First-principles data

At the GLLB-SC level, ordered ZnTe<sub>0.5</sub>Se<sub>0.5</sub> [P3m1, No. 156] shows a hole effective mass (harmonic mean over directions) of 0.264 m0.
According to WC, hexagonal sodium carbonate (remark: doubtful) has a hole effective mass (harmonic mean over directions) of 2.101 m0.
According to WC, O6 Pb1 Sr1 Ti2 [P4mm, No. 99] (+3% [110] uniaxial strain, lateral dimensions fixed) has a hole effective mass (harmonic mean over directions) of 1.520 m0, a strain energy per atom of 10.52 meV/atom and a σ (uniaxial, tension positive) of 9.031 GPa.
According to GFN1-xTB (tight binding), ordered Sn<sub>0.2</sub>Si<sub>0.8</sub>C [P3m1, No. 156] has a hole effective mass (harmonic mean over directions) of 1.168 m0.
According to r²SCAN, Nb1 O5 Ta1 [Pmc2<sub>1</sub>, No. 26] (uniaxially strained by -3% along [100]) has a hole effective mass (harmonic mean over directions) of 1.635 m0.
According to GGA-PBEsol, Ca1 Ge1 O6 Ti2 [Fm-3m, No. 225] (under 3 GPa) (remark: doubtful) has a hole effective mass (harmonic mean over directions) of 1.256 m0.
At the GGA-PBE level, Al1 As1 Ga2 P2 [P3m1, No. 156] shows a hole effective mass (harmonic mean over directions) of 0.177 m0, a Hill-averaged shear modulus G<sub>H</sub> of 46.44 GPa, an isotropic Young's modulus in the Voigt–Reuss–Hill (VRH) scheme of 115.0 GPa, an elastic constant C<sub>11</sub> of 143.2 GPa and an elastic constant C<sub>12</sub> of 42.30 GPa.
At the GGA-PBEsol level, InAlO3 [R32] (remark: doubtful) shows a hole effective mass (harmonic mean over directions) of 1.810 m0.